Simulation summary

formula  space group  system  theory  remark  result  lab value
SnTiS2Se2  P2/m  antimony at the tin position, 1 in 4  rev-vdW-DF2  -  substitution energy 0.3 eV  -
AlGa2As3  Pm  neutral arsenic vacancy defect (site 5 of 6), 24-atom cell  DFT (LDA)  -  computed gap between filled and empty levels 0.000 eV  -
TlBiS2  R-3m  (11-20) surface, 8.2 Å film  DFT-PBE  doubtful: it includes the strain energy of another functional's geometry  surface energy 0.2 J/m2  -
Sr3P4  P1  neutral strontium vacancy defect (site 2 of 2), 28-atom cell, P-rich  DFT-r2SCAN  -  defect formation energy 1.9 eV  -
Ru2TaTi  P4/mmm  (110) facet, 4.3 Å film  DFT-PBEsol  -  work function 4.4 eV  -
alpha-cristobalite SiO2  P41212  (100) facet, 5.1 Å film  non-SCC DFTB (tight binding)  -  surface energy 0.9 J/m2  SiO2 (phase not stated): mean surface energy = 0.287 J/m² (surface free energy in vacuo)
L12 FePd3  Pm-3m  (111) facet, 11.2 Å film  DFT-PBE  -  mean distance to the nearest neighbour 2.671 Å; distance between the film's outermost nuclei 9.001 Å; shortest distance between two atoms 2.633 Å  -
NiCoFe  P2/m  (001) facet, 12.3 Å film  DFT-PBE  -  mean distance to the nearest neighbour 2.473 Å; distance between the film's outermost nuclei 10.17 Å; shortest distance between two atoms 2.458 Å  -
Pt3NiO8  P-3m1  -  DFT-PBE  doubtful: it includes the strain energy of another functional's geometry  energy of mixing from NiO2 and PtO2 in the P-3m1 structure 12.94 meV/atom  -
NiCo  R-3m  -  EAM (force field)  -  volume 11 Å³/atom  -
Sr2RuPbO6  C2/m  -  DFT-PBE  -  density 7.011 g/cm³; mean distance to the nearest neighbour 2.176 Å; lattice constant a 10.63 Å; lattice constant b 3.299 Å; lattice constant c 7.829 Å; β of the conventional cell 90.16 °  -
TaW2Mo3  Cmm2  -  EAM (force field)  -  bulk modulus 267 GPa  -